Calculated properties

- P42/nmc tetragonal HfO$_{2}$, Ca on 6.25% of cation sites, compensating O vacancies on 3.12% of O sites, fully relaxed, single Hf$_{30}$Ca$_{2}$O$_{62}$ SQS: DFT-LDA (remark: the same calculation in r2SCAN+rVV10 missed its lab check; the tetragonal cell is distorted, and is tetragonal only on average) average low-frequency dielectric constant at constant strain 27.9, smallest principal component of the clamped static dielectric tensor 24.6, median principal value of the static relative permittivity tensor, constant strain 26.8, greatest principal value of the static relative permittivity tensor at zero strain change 32.4
- tetragonal (P42/nmc) HfO2 with Ti on 6.25% of the cation sites, clamped to the polar phase's (111) plane at +2% biaxial strain, in its own lowest orientation, one quasi-random Hf30Ti2O64 cell: GGA-PBEsol (remark: the same calculation in r2SCAN+rVV10 missed its lab check; the tetragonal cell is distorted, and is tetragonal only on average) average low-frequency dielectric constant at constant strain 41.8, static κ normal to the film at fixed strain, fourfold axis about 55° off the film normal 36.6, smallest principal component of the clamped static dielectric tensor 19.8, median principal value of the static relative permittivity tensor, constant strain 36.7, greatest principal value of the static relative permittivity tensor at zero strain change 68.9
- Y,Nb-codoped polar orthorhombic Hf$_{0.5}$Zr$_{0.5}$O$_{2}$ (Pca2₁) with 12.5% Y and 12.5% Nb on the cation sites, fully relaxed, single Hf$_{12}$Zr$_{12}$Y$_{4}$Nb$_{4}$O$_{64}$ SQS: GGA-PBEsol average low-frequency dielectric constant at constant strain 26.8, ε$_{a}$ at fixed strain (static, long axis) 23.1, ε$_{22}$^S (static) 29.5, clamped static relative permittivity along the polar axis c 27.6
- tetragonal (P42/nmc) ZrO2 with Ce on 12.5% of the cation sites, with the dopants filling adjacent cation planes in turn, normal to the polar phase's b axis, stress-free, Zr28Ce4O64 cell: r²SCAN (remark: the same calculation in r2SCAN+rVV10 missed its lab check) average low-frequency dielectric constant at constant strain 55.0, smallest principal component of the clamped static dielectric tensor 20.6, median principal value of the static relative permittivity tensor, constant strain 69.1, greatest principal value of the static relative permittivity tensor at zero strain change 75.4
- P42/nmc tetragonal ZrO$_{2}$, Cd on 9.38% of cation sites, compensating O vacancies on 4.69% of O sites, fully relaxed, single Zr$_{29}$Cd$_{3}$O$_{61}$ SQS: r2SCAN+rVV10 (remark: this method missed its lab check; the tetragonal cell is distorted, and is tetragonal only on average) average low-frequency dielectric constant at constant strain 31.8, smallest principal component of the clamped static dielectric tensor 26.6, median principal value of the static relative permittivity tensor, constant strain 33.4, greatest principal value of the static relative permittivity tensor at zero strain change 35.5
- Ca,Mo-codoped polar orthorhombic ZrO$_{2}$ (Pca2₁) with 3.12% Ca and 3.12% Mo on the cation sites, fully relaxed, single Zr$_{30}$CaMoO$_{64}$ SQS: HSE average low-frequency dielectric constant at constant strain 26.7, ε$_{a}$ at fixed strain (static, long axis) 21.6, ε$_{22}$^S (static) 28.7, clamped static relative permittivity along the polar axis c 29.7
- polar orthorhombic HfO$_{2}$ (space group 29) with cation-site Sc at 12.5% and compensating O vacancies on 3.12% of the O sublattice, (001) film, equibiaxial strain +2%, one SQS realization, cell contents Hf$_{28}$Sc$_{4}$O$_{62}$: r2SCAN+rVV10 (remark: not checked against measurements) average low-frequency dielectric constant at constant strain 23.9, static relative permittivity ε$_{r}$ along the film normal at constant strain 26.3, orientationally averaged ε$_{∞}$ 4.65, ε$_{a}$ at fixed strain (static, long axis) 20.8, ε$_{22}$^S (static) 24.5, clamped static relative permittivity along the polar axis c 26.3
- tetragonal (P42/nmc) ZrO2 with Si on 6.25% of the cation sites, clamped to the polar phase's (111) plane at -1% biaxial strain, in its own lowest orientation, one quasi-random Zr30Si2O64 cell: DFT-LDA (remark: the same calculation in r2SCAN+rVV10 missed its lab check; functionals disagree widely) average low-frequency dielectric constant at constant strain 38.8, static κ normal to the film at fixed strain, fourfold axis about 55° off the film normal 41.3, smallest principal component of the clamped static dielectric tensor 21.0, median principal value of the static relative permittivity tensor, constant strain 41.6, greatest principal value of the static relative permittivity tensor at zero strain change 53.9
- monoclinic (P21/c) Hf0.5Zr0.5O2 with Mg on 6.25% of the cation sites and compensating vacancies on 3.12% of the O sites, clamped to the polar phase's (001) plane at -2% biaxial strain, in its own lowest orientation, one quasi-random Hf15Zr15Mg2O62 cell: r2SCAN+rVV10 (remark: not checked against measurements) average low-frequency dielectric constant at constant strain 17.2, clamped static out-of-plane κ for the long axis along the film normal and the 2-fold axis in the film plane 15.4, orientationally averaged ε$_{∞}$ 4.61, smallest principal component of the clamped static dielectric tensor 15.3, median principal value of the static relative permittivity tensor, constant strain 18.0, greatest principal value of the static relative permittivity tensor at zero strain change 18.4
- rutile TiO$_{2}$ supercell (8 formula units) with 1 Sr and 2 Ta substituting for Ti atoms, minimum-energy arrangement among those tried, cell and ions relaxed to zero stress, Cm, a ≤ b along the undistorted rutile axes, single-domain state, fixed cell, 0 K: DFT-LDA (remark: the same calculation in r2SCAN+rVV10 missed its lab check; the cell is polar, so this may be a frozen ferroelectric's response; undoped rutile TiO2 comes out much too soft) average total (electronic + ionic) dielectric constant 43.4, ε$_{a}$(0) 42.5, static dielectric constant along b 42.5, static dielectric constant along c 45.1
- polar orthorhombic ZrO$_{2}$ (space group 29) with cation-site Ba at 6.25% and compensating O vacancies on 3.12% of the O sublattice, (001) film, equibiaxial strain 0%, one SQS realization, cell contents Zr$_{30}$Ba$_{2}$O$_{62}$: DFT-LDA (remark: not checked against measurements) average low-frequency dielectric constant at constant strain 25.4, static relative permittivity ε$_{r}$ along the film normal at constant strain 28.3, orientationally averaged ε$_{∞}$ 5.43, ε$_{a}$ at fixed strain (static, long axis) 22.3, ε$_{22}$^S (static) 25.6, clamped static relative permittivity along the polar axis c 28.3
- Pca2_1 Hf$_{0.5}$Zr$_{0.5}$O$_{2}$:(Ga,Sc) with 6.25% Ga and 6.25% Sc on the cation sublattice and 3.12% charge-compensating V_O on the O sublattice, fully relaxed, single Hf$_{14}$Zr$_{14}$Ga$_{2}$Sc$_{2}$O$_{62}$ SQS: r2SCAN+rVV10 (remark: a more distorted form of the stress-free polar phase is lower) average low-frequency dielectric constant at constant strain 24.0, ε$_{a}$ at fixed strain (static, long axis) 19.9, ε$_{22}$^S (static) 23.8, clamped static relative permittivity along the polar axis c 28.2
- polar orthorhombic (Pca21) ZrO2 with Sc on 9.38% of the cation sites and V on 9.38% of the cation sites, stress-free, one quasi-random Zr26Sc3V3O64 cell: r2SCAN+rVV10 (remark: linear only in small fields) average low-frequency dielectric constant at constant strain 33.3, ε$_{a}$ at fixed strain (static, long axis) 29.8, ε$_{22}$^S (static) 33.0, clamped static relative permittivity along the polar axis c 37.0
- tetragonal (P42/nmc) HfO2 with Al on 6.25% of the cation sites and Ta on 6.25% of the cation sites, stress-free, one quasi-random Hf28Al2Ta2O64 cell: HSE (remark: the same calculation in r2SCAN+rVV10 missed its lab check; the tetragonal cell is distorted, and is tetragonal only on average) average low-frequency dielectric constant at constant strain 21.8, smallest principal component of the clamped static dielectric tensor 16.0, median principal value of the static relative permittivity tensor, constant strain 23.5, greatest principal value of the static relative permittivity tensor at zero strain change 25.7
- P42/nmc tetragonal ZrO$_{2}$, Al on 6.25% of cation sites, compensating O vacancies on 1.56% of O sites, epitaxial constraint: polar phase (111), biaxial strain -2%, orientation of lowest energy for this phase, 1 SQS, Zr$_{30}$Al$_{2}$O$_{63}$: GGA-PBEsol (remark: the same calculation in r2SCAN+rVV10 missed its lab check) average low-frequency dielectric constant at constant strain 53.7, static κ normal to the film at fixed strain, fourfold axis about 55° off the film normal 75.0, smallest principal component of the clamped static dielectric tensor 20.6, median principal value of the static relative permittivity tensor, constant strain 41.4, greatest principal value of the static relative permittivity tensor at zero strain change 99.2
- perovskite CaTiO$_{3}$ with 7 Ti replaced by Hf in a supercell of 8 formula units, one special quasirandom structure, stress-free geometry, space group P$\bar{1}$, pseudocubic a ≤ b ≤ c, mechanically clamped single domain at 0 K: DFT-LDA (remark: the same calculation in r2SCAN+rVV10 missed its lab check; r2SCAN+rVV10 overestimates undoped CaTiO3's permittivity) average total (electronic + ionic) dielectric constant 38.8, ε$_{a}$(0) 50.7, static dielectric constant along b 33.2, static dielectric constant along c 32.7
- Hf$_{0.5}$Zr$_{0.5}$O$_{2}$ in the tetragonal P42/nmc structure with V replacing 12.5% of the cations and N replacing 6.25% of the anions, fully relaxed, single Hf$_{14}$Zr$_{14}$V$_{4}$O$_{60}$N$_{4}$ SQS: DFT-LDA (remark: the same calculation in r2SCAN+rVV10 missed its lab check; the tetragonal cell is distorted, and is tetragonal only on average) average low-frequency dielectric constant at constant strain 38.9, smallest principal component of the clamped static dielectric tensor 21.7, median principal value of the static relative permittivity tensor, constant strain 39.2, greatest principal value of the static relative permittivity tensor at zero strain change 56.0
- monoclinic (P21/c) ZrO2 with Er on 6.25% of the cation sites and compensating vacancies on 1.56% of the O sites, clamped to the polar phase's (001) plane at 0% biaxial strain, in its own lowest orientation, one quasi-random Zr30Er2O63 cell: r2SCAN+rVV10 (remark: not checked against measurements) average low-frequency dielectric constant at constant strain 19.3, clamped static out-of-plane κ for the long axis along the film normal and the 2-fold axis in the film plane 16.4, orientationally averaged ε$_{∞}$ 4.82, smallest principal component of the clamped static dielectric tensor 16.1, median principal value of the static relative permittivity tensor, constant strain 20.4, greatest principal value of the static relative permittivity tensor at zero strain change 21.2
- Si-substituted Hf$_{0.5}$Zr$_{0.5}$O$_{2}$ (monoclinic, P21/c) with a Si cation fraction of 6.25%, epitaxial constraint: polar phase (111), biaxial strain -3%, orientation of lowest energy for this phase, 1 SQS, Hf$_{15}$Zr$_{15}$Si$_{2}$O$_{64}$: GGA-PBEsol (remark: not checked against measurements; the monoclinic phase is strongly distorted) average low-frequency dielectric constant at constant strain 21.8, static permittivity normal to the film at fixed strain, with its long axis at about 55° to the film's normal, its twofold axis at about 55° to the film's normal and the normal within its acute angle 20.1, orientationally averaged ε$_{∞}$ 5.05, smallest principal component of the clamped static dielectric tensor 16.6, median principal value of the static relative permittivity tensor, constant strain 21.1, greatest principal value of the static relative permittivity tensor at zero strain change 27.7
- polar orthorhombic Hf$_{0.5}$Zr$_{0.5}$O$_{2}$ (space group 29) with cation-site La at 12.5% and compensating O vacancies on 3.12% of the O sublattice, fully relaxed, single Hf$_{14}$Zr$_{14}$La$_{4}$O$_{62}$ SQS: GGA-PBEsol average low-frequency dielectric constant at constant strain 27.9, ε$_{a}$ at fixed strain (static, long axis) 24.1, ε$_{22}$^S (static) 27.6, clamped static relative permittivity along the polar axis c 32.0
- rutile TiO2 with 1 Si for Ti in 8 formula units, (001) film at -2% biaxial strain, space group C2/m, the ideal rutile cell's axes a ≤ b, single domain at 0 K and fixed strain: DFT-LDA (remark: the same calculation in r2SCAN+rVV10 missed its lab check; undoped rutile TiO2 comes out much too soft) average total (electronic + ionic) dielectric constant 87.3, static dielectric constant ε$_{s}$ normal to the film plane 103, ε$_{a}$(0) 79.4, static dielectric constant along b 79.4, static dielectric constant along c 103
- yttrium and niobium co-doped tetragonal-phase HfO$_{2}$ (P42/nmc), at 6.25% and 6.25% of cation sites, respectively, fully relaxed, single Hf$_{28}$Y$_{2}$Nb$_{2}$O$_{64}$ SQS: GGA-PBEsol (remark: the same calculation in r2SCAN+rVV10 missed its lab check; the tetragonal cell is distorted, and is tetragonal only on average; the cell is held, and may deform if free) average low-frequency dielectric constant at constant strain 44.8, smallest principal component of the clamped static dielectric tensor 22.1, median principal value of the static relative permittivity tensor, constant strain 54.1, greatest principal value of the static relative permittivity tensor at zero strain change 58.2
- vacancy-compensated La-doped ZrO$_{2}$ (monoclinic, P21/c) with 12.5% La on cation sites and 3.12% vacancies on O sites, fully relaxed, single Zr$_{28}$La$_{4}$O$_{62}$ SQS: DFT-LDA average low-frequency dielectric constant at constant strain 20.4, smallest principal component of the clamped static dielectric tensor 17.6, median principal value of the static relative permittivity tensor, constant strain 20.9, greatest principal value of the static relative permittivity tensor at zero strain change 22.6
- polar orthorhombic Hf$_{0.5}$Zr$_{0.5}$O$_{2}$ (space group 29) with cation-site Ca at 3.12% and compensating O vacancies on 1.56% of the O sublattice, (111) film, equibiaxial strain 0%, one SQS realization, cell contents Zr$_{16}$Hf$_{15}$CaO$_{63}$: DFT-LDA (remark: not checked against measurements) average low-frequency dielectric constant at constant strain 23.0, static relative permittivity ε$_{r}$ along the film normal at constant strain 23.3, orientationally averaged ε$_{∞}$ 5.26, ε$_{a}$ at fixed strain (static, long axis) 20.1, ε$_{22}$^S (static) 24.6, clamped static relative permittivity along the polar axis c 24.3
- P42/nmc tetragonal ZrO$_{2}$, Mg on 3.12% of cation sites, compensating O vacancies on 1.56% of O sites, epitaxial constraint: polar phase (111), biaxial strain +2%, orientation of lowest energy for this phase, 1 SQS, Zr$_{31}$MgO$_{63}$: r²SCAN (remark: the same calculation in r2SCAN+rVV10 missed its lab check; the tetragonal cell is distorted, and is tetragonal only on average) average low-frequency dielectric constant at constant strain 39.1, static κ normal to the film at fixed strain, fourfold axis about 55° off the film normal 29.5, smallest principal component of the clamped static dielectric tensor 19.9, median principal value of the static relative permittivity tensor, constant strain 38.3, greatest principal value of the static relative permittivity tensor at zero strain change 59.2
- Si:ZrO$_{2}$ (monoclinic P21/c, 12.5% cation substitution, adjacent cation planes ⊥ polar-phase a axis filled in sequence), variable-cell relaxation to zero stress, Zr$_{28}$Si$_{4}$O$_{64}$ supercell: r2SCAN+rVV10 (remark: the monoclinic phase is strongly distorted) average low-frequency dielectric constant at constant strain 19.4, smallest principal component of the clamped static dielectric tensor 15.7, median principal value of the static relative permittivity tensor, constant strain 20.5, greatest principal value of the static relative permittivity tensor at zero strain change 21.8
- P42/nmc tetragonal HfO$_{2}$, Cr on 18.8% of cation sites, compensating O vacancies on 4.69% of O sites, fully relaxed, single Hf$_{26}$Cr$_{6}$O$_{61}$ SQS: DFT-LDA (remark: the same calculation in r2SCAN+rVV10 missed its lab check; the tetragonal cell is distorted, and is tetragonal only on average) average low-frequency dielectric constant at constant strain 30.3, smallest principal component of the clamped static dielectric tensor 19.1, median principal value of the static relative permittivity tensor, constant strain 30.6, greatest principal value of the static relative permittivity tensor at zero strain change 41.1
- perovskite SrTiO$_{3}$ with 1 Sr replaced by La and 1 Ti by Al in a supercell of 4 formula units, lowest-energy configuration found, (001) film under +1% biaxial strain, space group P1, pseudocubic axes with a ≤ b, single domain, constant strain, 0 K: DFT-LDA (remark: the same calculation in r2SCAN+rVV10 missed its lab check; for one orientation of the dopants; the cell is polar, so this may be a frozen ferroelectric's response; omits the quantum motion that keeps real SrTiO3 non-polar) average total (electronic + ionic) dielectric constant 128, static dielectric constant ε$_{s}$ normal to the film plane 53.1, ε$_{a}$(0) 160, static dielectric constant along b 172, static dielectric constant along c 53.1
- anatase cell of 8 TiO$_{2}$ units with 1 of its titanium atoms replaced by zirconium, (001) film at +2% biaxial strain, space group P2, the ideal anatase cell's axes a ≤ b, single domain at 0 K and fixed strain: r2SCAN+rVV10 with PBEsol's Born charges and ε∞ (remark: this method missed its lab check; the cell is polar, so this may be a frozen ferroelectric's response) average total (electronic + ionic) dielectric constant 65.1, static dielectric constant ε$_{s}$ normal to the film plane 32.5, ε$_{a}$(0) 81.3, static dielectric constant along b 81.3, static dielectric constant along c 32.6
- tetragonal (P42/nmc) Hf0.5Zr0.5O2 with Ga on 12.5% of the cation sites and compensating vacancies on 3.12% of the O sites, clamped to the polar phase's (001) plane at +2% biaxial strain, in its own lowest orientation, one quasi-random Hf14Zr14Ga4O62 cell: r²SCAN (remark: the same calculation in r2SCAN+rVV10 missed its lab check; the tetragonal cell is distorted, and is tetragonal only on average) average low-frequency dielectric constant at constant strain 27.1, strain-clamped static relative permittivity normal to the film, fourfold axis perpendicular to the film normal 28.5, smallest principal component of the clamped static dielectric tensor 19.0, median principal value of the static relative permittivity tensor, constant strain 27.9, greatest principal value of the static relative permittivity tensor at zero strain change 34.3
- oxygen-deficient, lanthanum-doped ZrO$_{2}$ in the tetragonal P42/nmc structure (compensating vacancies on 1.56% of O sites, dopants on 6.25% of cation sites and filling one by one the adjacent cation layers stacked along b of the polar cell), variable-cell relaxation to zero stress, Zr$_{30}$La$_{2}$O$_{63}$ supercell: r²SCAN (remark: the same calculation in r2SCAN+rVV10 missed its lab check; the tetragonal cell is distorted, and is tetragonal only on average) average low-frequency dielectric constant at constant strain 47.3, smallest principal component of the clamped static dielectric tensor 22.9, median principal value of the static relative permittivity tensor, constant strain 51.9, greatest principal value of the static relative permittivity tensor at zero strain change 67.0
- monoclinic HfO$_{2}$ (P21/c), in-plane cell vectors of the polar phase's (101) plane scaled by +1% biaxial strain, own orientation of lowest energy: GGA-PBEsol (remark: not checked against measurements; the monoclinic phase is strongly distorted; functionals disagree widely) average low-frequency dielectric constant at constant strain 48.9, static permittivity normal to the film (at fixed strain, with its long axis at about 45° to the film's normal, its twofold axis in the film's plane and the normal within its acute angle) 32.8, smallest principal component of the clamped static dielectric tensor 17.9, median principal value of the static relative permittivity tensor, constant strain 30.7, greatest principal value of the static relative permittivity tensor at zero strain change 98.3